Q: What does r2SCAN give for a near-interfacial C_i defect in the SiO2-on-4H-SiC(1-100) structure (1.0 Å into the amorphous SiO2 from interface 2, bonded to 1 C + 1 O at charge +2, bonded to 1 C + 1 O + 1 Si at charge -2) (remark: one site in one model; shallow levels aren't counted; includes a wider rearrangement of the stack; the defect moves or rebonds away from this site)?
A: The charge state of lowest formation energy for EF from Ev to Ec of 4H-SiC is 0.00 e.